DFT-r2SCAN predicts that Ni3IrSi4 in Pm has a magnetic moment per atom of 0.00 Bohr magnetons per atom.
DFT-r2SCAN predicts that Gd2O5Re in #85 has a magnetic moment per atom of 0.00 Bohr magnetons per atom.
DFT-r2SCAN gives triclinic magnesium pyroborate a magnetic moment per atom of 0.00 Bohr magnetons per atom.
r²SCAN+rVV10 gives LiSbSe2 in #15 a magnetic moment per atom of 0.00 Bohr magnetons per atom.
r²SCAN+rVV10 gives zinc-blende magnesium selenide in #216 a magnetic moment per atom of 0.00 Bohr magnetons per atom.
DFT-r2SCAN gives Al2Ca4O11Si2 in #5 a magnetic moment per atom of 0.00 Bohr magnetons per atom.
DFT-r2SCAN predicts that Br6KW in #8 (remark: the magnetic order is undecided) has a magnetic moment per atom of 0.00 Bohr magnetons per atom.
DFT-r2SCAN gives Co3Fe8O16Zn in #115 (remark: the magnetic order is undecided) a magnetic moment per atom of 1.09 Bohr magnetons per atom.
DFT-r2SCAN predicts that Bi5Ga2O12 in #12 (remark: the magnetic order is undecided) has a magnetic moment per atom of 0.05 Bohr magnetons per atom.
r²SCAN+U+rVV10 predicts that Ga2Mn3O8 in #12 (remark: the magnetic order is undecided) has a magnetic moment per atom of 0.85 Bohr magnetons per atom.
DFT-r2SCAN gives PtPb2 in I4/mcm a magnetic moment per atom of 0.00 Bohr magnetons per atom.
DFT-r2SCAN gives F2NaO2V in #4 a magnetic moment per atom of 0.00 Bohr magnetons per atom.
r²SCAN+rVV10 predicts that AsKMg in #129 has a magnetic moment per atom of 0.00 Bohr magnetons per atom.
r²SCAN+rVV10 gives Ag2GeSe2Te2Zn in #5 a magnetic moment per atom of 0.00 Bohr magnetons per atom.
DFT-r2SCAN predicts that Ga3Mg10Zn3 in #189 has a magnetic moment per atom of 0.00 Bohr magnetons per atom.
DFT-HSE06 gives AsBePSi in #24 a magnetic moment per atom of 0.00 Bohr magnetons per atom.
DFT-PBEsol predicts that N3YZr2 in #139 has a magnetic moment per atom of 0.00 Bohr magnetons per atom.
r²SCAN+rVV10 gives BeGeK2Te4 in #121 a magnetic moment per atom of 0.00 Bohr magnetons per atom.
DFT-r2SCAN predicts that O26Si4Sr3Ta6 in #189 has a magnetic moment per atom of 0.00 Bohr magnetons per atom.
r²SCAN0 gives Mg31O32V in #221 (remark: the magnetic order is undecided) a magnetic moment per atom of 0.05 Bohr magnetons per atom.
HSE06+D3 predicts that WTe16Se7O56 in Cm has a magnetic moment per atom of 0.00 Bohr magnetons per atom.
DFT-PBEsol predicts that Ga2BiSb in I-42d has a magnetic moment per atom of 0.00 Bohr magnetons per atom.
DFT-r2SCAN predicts that Ga5Pd in #140 has a magnetic moment per atom of 0.00 Bohr magnetons per atom.
r²SCAN+rVV10 gives Cr3Si-type HgZr3 a magnetic moment per atom of 0.00 Bohr magnetons per atom.
DFT-r2SCAN gives IrZr2 in #140 a magnetic moment per atom of 0.00 Bohr magnetons per atom.
DFT-r2SCAN gives In3O6V in #206 a magnetic moment per atom of 0.00 Bohr magnetons per atom.
DFT-r2SCAN predicts that Ag3Mg4Zn in #166 has a magnetic moment per atom of 0.00 Bohr magnetons per atom.
r²SCAN+U predicts that Mo3O8Zn2 in #186 has a magnetic moment per atom of 0.00 Bohr magnetons per atom.
DFT-r2SCAN gives HgInPSe in #160 a magnetic moment per atom of 0.00 Bohr magnetons per atom.
DFT-r2SCAN predicts that Mo6Na9O24Sc in #148 has a magnetic moment per atom of 0.00 Bohr magnetons per atom.
DFT-r2SCAN predicts that CoFe2Li3O6 in #12 has a magnetic moment per atom of 0.00 Bohr magnetons per atom.
DFT-r2SCAN gives Bi3In3Pu2 in #47 a magnetic moment per atom of 0.00 Bohr magnetons per atom.